Calculated properties

crystal  space group  theory  remark  DOS within ~0.4 eV of EF [states/eV per atom]
orthorhombic tantalum arsenide (Ta3As5)  Cmcm, no. 63  optB88-vdW  doubtful: this method may have relaxed the cell to another structure than the given one  0.569
cubic Co-Sn compound CoSn2  Fm-3m, no. 225  LAK  -  0.502